Calculations on BiCrSnO6 (bismuth chromium tin oxide) (P42nm) (at a temperature of 300 K) with r2SCAN+U yield a median mean free path (MFP) of heat-conducting phonons of 110 nm, a median heat-carrier speed of 3.3 km/s and a median phonon scattering time for heat-carrying modes of 30 ps.